Simulation summary

Within HSE, Fe on Mg's site in MgO [Fm-3m] (in its lowest form at each charge) (remark: the supercell may bias an open shell's anisotropy; not checked against measurements) is found to have an isotropic principal value of the elastic dipole (positive if it expands the crystal) (charge +1, Fermi level at the valence band top) of 0.5 eV. Li on Rh's site in Rh [Fm-3m] was studied in r²SCAN (remark: the same calculation in PBEsol missed its lab check), where its isotropic principal value of the elastic dipole (positive if it expands the crystal) equals -3.3 eV. Within GGA-PBEsol, a copper interstitial in diamond cubic Si [Fd-3m] (most stable configuration on the diffusion path) (remark: the same calculation in r2SCAN missed its lab check) is found to have an isotropic principal value of the elastic dipole (positive if it expands the crystal) (charge +1, Fermi level at the valence band top) of 3.1 eV. Within GGA-PBEsol, Ag on Ru's site in B2 RuAl [Pm-3m] (remark: not checked against measurements) is found to have an isotropic principal value of the elastic dipole (positive if it expands the crystal) of 4.6 eV.